Crystal; System; Theory; Remark; Result
amorphous MoO3 with 4.1 OH per nm² (a model of molybdenum's native oxide); "reaction O-H* + MoO2Cl2 → O-MoO2Cl* + HCl at a full inhibitor layer of acetic acid (bound by AcOH + OH* → C2H3O2* + H2O; 4.1 per nm²), less one molecule per cell,, 1.46 nm² cell"; r2SCAN+rVV10; "not checked against measurements; a structure isn't fully relaxed; one patch of a glass that a learned potential made; the reference layer relaxed to a lower form"; reaction energy to the fully separated products, referenced to the separated reactants -0.11 eV
clean (110) facet of W; "reaction [C7H5O2]* + Hf(NMe2)4 → NMe2* + [C7H5O2]Hf(NMe2)3* (Hf(NMe2)4 = tetrakis(dimethylamido)hafnium) at a full inhibitor layer of benzoic acid (bound by PhCOOH → C7H5O2* + ½ H2; 2.0 per nm²), A = 1.48 nm² per cell"; optB88-vdW//r2SCAN+rVV10; not checked against measurements; "ΔE‡ relative to the separated reactants 1.51 eV; activation barrier from the adsorbed state 2.57 eV; reaction energy from the separated reactants to the adsorbed products -0.42 eV"
(0001) facet of wurtzite-type ZnO bearing 5.6 bridging hydroxyl (OH) groups per square nanometer; "reaction C6H6N* + H* → aniline at a full inhibitor layer of aniline (bound by aniline + OH* → C6H6N* + H2O; 4.9 per nm²), A = 1.44 nm² per cell"; optB88-vdW//r2SCAN+rVV10; "r2SCAN+rVV10 missed its lab check on layers' densities and losses; the polar slab has an unscreened field"; "largest step barrier relative to a minimum on the path 1.84 eV; E_des of the gaseous product 0.92 eV"
amorphous WO3 with 4.1 OH per nm² (a model of tungsten's native oxide), carrying the product of Ru(PhEt)(Et-chd) → Ru(PhEt)* + Et-chd; reaction Ru(PhEt)* + H2 → Ru(H2)* + PhEt, 1.46 nm² cell; HSE06-D3(BJ)//r2SCAN+rVV10; "not checked against measurements; a lower path may exist; a spin crossing wasn't calculated; its electronic state is in doubt; one patch of a glass that a learned potential made; the precursor's own reaction is doubtful; the products lie above the transition state; the saddle covers only an earlier part of the step"; "activation barrier from the adsorbed state 0.84 eV; ΔE‡ relative to the separated reactants 0.72 eV"
clean (111) facet of Cu; "bis(hexafluoroacetylacetonato)copper adsorbed on a full inhibitor layer of butanethiol (bound by BuSH → C4H9S* + ½ H2; 6.1 per nm²), less one molecule per cell,, A = 1.48 nm² per cell"; r2SCAN+rVV10; the adsorbed precursor is ionized, so this holds only at about one per cell; "shortest distance from the molecule's Cu to an inhibitor's H 2.71 angstrom; vertical distance of the precursor's Cu above the undisturbed layer's highest heavy atom 2.6 angstrom; net QTAIM (Bader) charge of the adsorbed species -0.43 e"
bare NiAl(110); "reaction Ru(EtCp)2 → C14H17Ru* + H* (by C-H scission; Ru(EtCp)2 = bis(ethylcyclopentadienyl)ruthenium) at a full inhibitor layer of butanethiol (bound by BuSH → C4H9S* + ½ H2; 6.5 per nm²), 0.92 nm² cell, gas at 10 Pa"; transition-state theory on optB88-vdW//r2SCAN+rVV10; "not checked against measurements; a surface atom is drawn up, over an unknown barrier; an inhibitor lifts off the surface, over an unknown barrier; crowded by its periodic images; from a constrained structure, not a true saddle; includes a rearrangement of the surface; its electronic state is in doubt; with estimated vibrations"; "Arrhenius activation energy of the reaction from the adsorbed state at 250 °C 3.02 eV; base-10 logarithm of the unimolecular rate constant from the adsorbed state in s⁻¹ at 250 °C -15.1"
amorphous Si3N4 with 4.3 NH2 and 4.3 NH per nm², carrying the product of N-H* + CoCp2 → N-Co(C5H5)* + CpH; reaction Co(C5H5)* + H2 → CoH* + CpH, A = 1.16 nm² per cell; ωB97M-V//r2SCAN+rVV10; "not checked against measurements; its edge-sharing tetrahedra may be unusually reactive; one patch of a glass that a learned potential made; the precursor's own reaction is doubtful; the reference surface relaxed to a lower form; the slab has a lower form"; "ΔE‡ relative to the separated reactants 0.69 eV; reaction energy from the separated reactants to the adsorbed products 0.51 eV; reaction energy to the fully separated products, referenced to the separated reactants 1.41 eV; E(separated products) − E(separated reactants), with the surface annealed 0.77 eV; E_des of the gaseous product 0.90 eV"
hydroxylated hexagonal La2O3(0001), with 10.0 OH per nm²; "tricarbonyl(trimethylenemethane)ruthenium adsorbed on a full inhibitor layer of aniline (bound by aniline + OH* → C6H6N* + H2O; 3.3 per nm²), 1.20 nm² cell"; optB88-vdW//r2SCAN+rVV10; "not checked against measurements; includes a rearrangement of the surface; the slab has a lower form; the surface has many forms, and lower ones may exist"; ΔE_ads for the molecularly adsorbed state (negative = stable) -0.92 eV
bare Co(0001); "bis(cyclopentadienyl)cobalt adsorbed on a full inhibitor layer of acetic acid (bound by AcOH → C2H3O2* + ½ H2; 6.8 per nm²), less one molecule per cell,, 1.47 nm² cell, gas at 10 Pa"; transition-state theory on rev-vdW-DF2//r2SCAN+rVV10; "not checked against measurements; its electronic state is in doubt; the inhibitors move aside, over an unknown barrier; with estimated vibrations"; log10 of the fractional coverage of physisorbed or chemisorbed intact molecules in equilibrium with the gas at 250 °C, not counting reactions -6.6
a-SiO2 with an OH site density of 4.1 sites/nm²; "reaction Mo(CO)6 → Mo(CO)5* + CO at a full inhibitor layer of (dimethylamino)dimethyl(octyl)silane (bound by SiMe2(nOct)(NMe2) + H* → SiC10H23* + C2H7N; 2.8 per nm²), less one molecule per cell,, A = 1.45 nm² per cell"; r2SCAN+rVV10; "not checked against measurements; one patch of a glass that a learned potential made; the reference layer relaxed to a lower form; the slab has a lower form"; "ΔE‡ relative to the separated reactants 0.98 eV; activation barrier from the adsorbed state 1.50 eV; ΔE_TS = E_TS(with inhibitor) − E_TS(without inhibitor), best site on each surface 0.61 eV; reaction energy from the separated reactants to the adsorbed products 0.39 eV; reaction energy to the fully separated products, referenced to the separated reactants 0.55 eV"
bare Mo(110); "reaction Mo(CO)6 → Mo(CO)5* + CO* at a full inhibitor layer of pyridine (bound by pyridine → C5H4N* + ½ H2; 4.6 per nm²), less one molecule per cell,, 1.54 nm² cell, gas at 10 Pa"; transition-state theory on rev-vdW-DF2//r2SCAN+rVV10; "not checked against measurements; from a constrained structure, not a true saddle; the rate leaves out the wait in a deeper state, so may be far too fast; the top may be a constrained point on the way into the layer; with estimated vibrations"; "Arrhenius activation energy of the reaction from the adsorbed state at 250 °C 0.08 eV; base-10 logarithm of the unimolecular rate constant from the adsorbed state in s⁻¹ at 250 °C 8.6; log10 k_r (reverse reaction, k_r in s⁻¹) at 250 °C -4.9; base-10 logarithm of the reactive sticking coefficient, 250 °C -5.6"
clean (0001) facet of Ru; "RuO4 adsorbed on a full inhibitor layer of benzenethiol (bound by PhSH → C6H5S* + ½ H2; 1.9 per nm²), less one molecule per cell,, A = 1.57 nm² per cell"; rev-vdW-DF2//r2SCAN+rVV10; not checked against measurements; ΔE_ads for the molecularly adsorbed state (negative = stable) -4.04 eV
a-HfO2 with an OH site density of 6.7 sites/nm²; SiCl4 adsorbed, A = 1.19 nm² per cell; rev-vdW-DF2//r2SCAN+rVV10; "not checked against measurements; one patch of a glass that a learned potential made"; ΔE_ads for the molecularly adsorbed state (negative = stable) -1.16 eV
clean TiN(100); "reaction [C4H10O3P]* + Mo(CO)6 → [C4H10O3P]Mo(CO)5* + CO at a full inhibitor layer of butylphosphonic acid (bound by BuPO3H2 → PC4H10O3* + ½ H2; 5.6 per nm²), less one molecule per cell,, supercell area 1.78 nm², p_gas = 10 Pa"; transition-state theory on optB88-vdW//r2SCAN+rVV10; "not checked against measurements; from a constrained structure, not a true saddle; its electronic state is in doubt; with estimated vibrations"; "Arrhenius activation energy of the reaction from the adsorbed state at 250 °C 3.85 eV; base-10 logarithm of the unimolecular rate constant from the adsorbed state in s⁻¹ at 250 °C -26.5"
Si(100)-(2×1), with one OH and one H on each dimer, and every OH on the same side of the row; "tricarbonyl(trimethylenemethane)ruthenium adsorbed on a full inhibitor layer of (dimethylamino)trimethylsilane (bound by SiMe3(NMe2) + H* → SiC3H9* + C2H7N; 3.4 per nm²), 1.18 nm² cell"; optB88-vdW//r2SCAN+rVV10; not checked against measurements; ΔE_ads for the molecularly adsorbed state (negative = stable) -0.55 eV
bare CoSi2(111), ending in a Si-Co-Si trilayer; "reaction Hf(NMe2)4 → C8H23HfN4* + H* (by C-H scission; Hf(NMe2)4 = tetrakis(dimethylamido)hafnium) at a full inhibitor layer of aniline (bound by aniline → C6H6N* + H*; 3.6 per nm²), less one molecule per cell,, 1.10 nm² cell"; optB88-vdW//r2SCAN+rVV10; not checked against measurements; reaction energy from the separated reactants to the adsorbed products -0.45 eV
bare Ru(0001) versus β-Si3N4(0001) with 6.0 Cl and 6.0 NH per nm²; initial uptake of RuO4 with no inhibitor, 10 Pa precursor partial pressure; transition-state theory on optB88-vdW//r2SCAN+rVV10 (no better than guessing on published processes); "r2SCAN+rVV10 missed its lab check on sticking probabilities; first steps on ideal surfaces, not a film's selectivity; this approach missed its lab check on selectivity; uptake on Ru(0001) may be too high; uptake on chlorinated Si3N4 may be too low"; "log10 of the uptake rate on Ru(0001) over that on chlorinated Si3N4 at 150 °C 21.2; log10 of the uptake rate on Ru(0001) over that on chlorinated Si3N4 at 250 °C 18.0"
native-oxide model for ruthenium consisting of a disordered RuO2 layer on Ru(0001) with 3.8 OH per square nanometre; "reaction hexyne → C6H9* + H* (by C-H scission; hexyne = 3-hexyne), A = 1.57 nm² per cell"; r2SCAN+rVV10; "this method missed its lab check on barriers; one patch of a glass that a learned potential made"; "activation barrier from the adsorbed state 1.25 eV; ΔE‡ relative to the separated reactants -0.15 eV"
clean (111) facet of Rh; "reaction C4H9S* → C4H8 + SH* at a full inhibitor layer of butanethiol (bound by BuSH → C4H9S* + ½ H2; 7.0 per nm²), A = 0.99 nm² per cell"; RPBE//r2SCAN+rVV10; "r2SCAN+rVV10 missed its lab check on layers' densities and losses; a higher saddle may lie on the way; a lower path may exist; its electronic state is in doubt; r2SCAN+rVV10's magnetism here may be an artefact"; activation energy 2.33 eV
bare cubic TaN(100), distorted; "reaction Ru(C6H6)(chd) → C12H13Ru* + H* (by C-H scission, on the surface's metal atoms; Ru(C6H6)(chd) = (benzene)(1,3-cyclohexadiene)ruthenium), 1.54 nm² cell, gas at 10 Pa"; transition-state theory on r2SCAN+rVV10; "this method missed its lab check on sticking probabilities; a higher saddle may lie on the way; a lower path may exist; a structure isn't fully relaxed; assumes that the H is carried off; crowded by its periodic images; the adsorbed molecule has a nearly broken bond; the ideal slab's distortion is peculiar to this cell"; "lg(r_net / s⁻¹) per site, competing pathways excluded, T = 150 °C -6.2; lg(r_net / s⁻¹) per site, competing pathways excluded, T = 250 °C -2.1; lg(r_net / s⁻¹) per site, competing pathways excluded, T = 350 °C 0.6; lg(r_net / s⁻¹) per site, competing pathways excluded, T = 450 °C 2.6"
wurtzite CoO(0001) with 5.7 bridging OH per nm² (a model of native cobalt oxide); reaction O-H* + HfCp2Me2 → O-Hf(C5H5)2Me* + CH4 (HfCp2Me2 = bis(cyclopentadienyl)dimethylhafnium), supercell area 1.40 nm², p_gas = 10 Pa; transition-state theory on optB88-vdW//r2SCAN+rVV10; "r2SCAN+rVV10 missed its lab check on sticking probabilities; an approximate top, which may be no true saddle; the saddle covers only part of the step; this method nearly closes the oxide's gap"; "Arrhenius activation energy of the reaction from the adsorbed state at 250 °C 0.40 eV; base-10 logarithm of the unimolecular rate constant from the adsorbed state in s⁻¹ at 250 °C 7.5; log10 k_r (reverse reaction, k_r in s⁻¹) at 250 °C -6.8; base-10 logarithm of the reactive sticking coefficient, 250 °C -2.7"